DFT results

r²SCAN+rVV10 run on polar orthorhombic (Pca21) ZrO2 with Sr on 3.12% of the cation sites and compensating vacancies on 1.56% of the O sites, clamped to the polar phase's (001) plane at -3% biaxial strain, in its own lowest orientation, one quasi-random Zr31SrO63 cell (remark: not checked against measurements) finished: calculated bandgap (counting any defect levels) = 4.1 eV
r²SCAN run on Si2N2O (Cmc21), interstitial In, in the lowest form on its migration path (remark: not checked against measurements) finished: relaxation volume in charge state +1 with the Fermi level at the valence band maximum = 13.0 Å3, ΔV_rel (q = +1, EF = EC) = 23.6 Å3
r²SCAN run on F on O's site in amorphous InGaZnO4 of low density (5.24 g/cm³), at an O site originally bonded to Ga at 1.82 Å, In at 2.15 Å, In at 2.19 Å (remark: a learned potential made the glass; not checked against measurements; one site in one model; in a larger cell the conduction band may take its electrons; includes a lasting rearrangement of the glass) finished: (+1/−1) transition level below the conduction band = -0.79 eV
a collision-limit estimate on PBE0-D3(BJ) run on gas-phase reaction In(NMe2)2(OH) → In(NMe2)2 + OH (remark: not checked against measurements) finished: upper bound on log10(k∞/s⁻¹) at 200 °C = -19.8, upper bound on log10(k∞/s⁻¹) at 300 °C = -13.3, upper bound on log10(k∞/s⁻¹) at 400 °C = -8.7